At the r2SCAN level, tetragonal Ba5SnBr4 (space group #87) shows a calculated band gap of 0.00 eV. According to r2SCAN, SiBO3 (space group R3) has an energy of formation of -2.52 eV/atom. According to Boltzmann equation in PET-MAD, on a structure that the potential relaxed and DFT didn't, monoclinic Na2Cd2Te3 (space group #15) (temperature: 300) has a share of the lattice thermal conductivity that is tunnelling between modes at 300 K by the Boltzmann equation in a learned potential of 36.00 %, a share of the heat-carrying phonons' scattering that is by four-phonon collisions at 300 K by the Boltzmann equation in a learned potential of 25.0 %, a free path beyond which half of the heat is carried at 300 K by the Boltzmann equation in a learned potential of 15.0 nm, a lattice thermal conductivity along a at 300 K by the Boltzmann equation in a learned potential of 0.37 W/(m K), a lattice thermal conductivity along b at 300 K by the Boltzmann equation in a learned potential of 0.53 W/(m K) and a lattice thermal conductivity along c at 300 K by the Boltzmann equation in a learned potential of 0.46 W/(m K). According to r2SCAN, tetragonal Mn4Al3Si5 (space group #99) has a density of 5.17 g/cm³, an energy above competing phases of 46 meV/atom, a cohesive energy of 4.17 eV/atom and a states at Fermi level of 0.19 per eV per atom. At the r2SCAN level, orthorhombic YBC (space group #63) shows a density of 4.76 g/cm³, an energy above competing phases of 54 meV/atom, a cohesive energy of 6.52 eV/atom and a states at Fermi level of 0.19 per eV per atom. According to derived from displacements and Berry phases for the dielectric response (r2SCAN+U), NiNb2O6 (space group P21/c) has a lowest polar vibration of 146 cm⁻¹. According to HSE06, tetragonal CsTl4Al5Ge5O20 (space group #81) has a calculated band gap of 4.82 eV. According to r2SCAN+rVV10, monoclinic Ca2(O2)F2(110) surface (space group #12) has a surface energy of 0.67 J/m2. At the derived from the Bethe-Salpeter equation (on r2SCAN's bands, from G0W0's gap), with any spin-orbit correction level, beta-Li3VO4 (gap: G0W0) shows a photon energy of the first bright exciton, with its try's spin-orbit shift of 4.53 eV. At the Meep, on r2SCAN level, tetragonal ReCuAl2 (space group #119) shows a wire-grid extinction ratio at 365 nm of 42.1 dB and a wire-grid transmittance at 365 nm of 62 %. According to r2SCAN+rVV10, Nb2MoC2Cl2 (space group R-3m) (remark: the magnetic order is undecided) has a net moment of 0.06 μB/atom. At the HSE06 level, cubic BaSrHgGe (space group #216) shows a calculated band gap of 0.16 eV. At the r2SCAN+rVV10 level, trigonal Na6LiSc14As7S14(3-1-22) surface (space group #147) shows a surface energy of 0.69 J/m2. According to Boltzmann equation in r2SCAN+U, Mg6VO7 (space group R-3) (temperature: 300, grain: 20) has a mean width of the phonons, as a share of their frequency, at 300 K by the Boltzmann equation in r2SCAN+U of 0.69 %. At the r2SCAN+U level, trigonal Rh2WO6 (space group #162) shows a shear modulus of 123 GPa and a Young's modulus of 320 GPa. At the r2SCAN level, orthorhombic Ba2SiO4(010) surface (space group #62) shows a surface energy of 0.81 J/m2. According to r2SCAN+rVV10, Ba4HfAs4 (space group P-43n) (temperature: 300) has a lattice thermal conductivity in its best direction at 300 K by the Boltzmann equation in r2SCAN of 0.97 W/(m K), a mean lattice thermal conductivity with one isotope of each element at 300 K by the Boltzmann equation in r2SCAN of 0.97 W/(m K), a share of the heat-carrying phonons' scattering that is by four-phonon collisions at 300 K by the Boltzmann equation in r2SCAN of 3.5 %, a free path beyond which half of the heat is carried at 300 K by the Boltzmann equation in r2SCAN of 62.6 nm, a lattice thermal conductivity along a at 300 K by the Boltzmann equation in r2SCAN of 0.97 W/(m K) and a lattice thermal conductivity along b at 300 K by the Boltzmann equation in r2SCAN of 0.97 W/(m K). At the r2SCANh level, BaTaNbO6 (space group R3) shows a calculated least direct gap of 5.52 eV, a calculated band gap with spin-orbit coupling of 5.47 eV, a density of 5.58 g/cm³ and an energy above competing phases of 55 meV/atom. At the r2SCAN level, orthorhombic Cu3Si(010) surface (space group #59) shows a surface energy of 1.26 J/m2. According to r2SCAN+rVV10, monoclinic TlAl2As3 (space group #9) has a volume of 24.8 Å³/atom. According to r2SCAN, tetragonal BaLaPd2O4(101) surface (space group #123) has a surface energy of 0.98 J/m2. At the r2SCAN+U level, monoclinic LaPrGd2Cu2TiO10 (space group #4) (remark: 4f moments left out) shows a net moment of 0.00 μB/atom. At the r2SCAN level, tetragonal Mg3Ga9O16 (space group #115) shows a net moment of 0.00 μB/atom. According to r2SCAN, tetragonal Mn2FeAg3(001) surface (space group #129) has a work function of 4.15 eV. At the r2SCAN+rVV10 level, Sc3Sb2Te (space group Immm) shows a density of 5.57 g/cm³, an energy above competing phases of 14 meV/atom, a cohesive energy of 4.68 eV/atom and a states at Fermi level of 0.37 per eV per atom. According to phonons at Γ and the response to a field (r2SCAN+rVV10), Ag2ZnGeTe4 (space group I-4) (temperature: 300, bands: hse06, carriers: electrons, doping: 19) has a static permittivity, as AMSET was given it of 13.7 and a polar phonon's effective energy of 19 meV. At the r2SCAN level, Zr7N6F2 (space group P-3m1) shows a volume of 12.6 Å³/atom. According to r2SCAN+rVV10, rhombohedral Cs2MgP2O6(01-12) surface (space group #166) has a surface energy of 0.49 J/m2. At the r2SCAN level, monoclinic Ta4O7F5 (space group #12) shows a bulk modulus of 171 GPa. At the phonons at Γ and the response to a field (r2SCAN) level, Se5S (space group P2/c) (temperature: 600, bands: hse06, carriers: holes, doping: 19) shows a static permittivity, as AMSET was given it of 7.0 and a polar phonon's effective energy of 13 meV. According to HSE06 with spin-orbit coupling where it matters, at 300 K, tetragonal ordered K7Mg6.5Zn0.5H8F13 (space group #111) (carriers: holes) has a density-of-states mass of the holes in HSE06 of 0.88 mₑ. According to r2SCAN, trigonal Hf2N (space group #164) has an energy of formation of -1.36 eV/atom.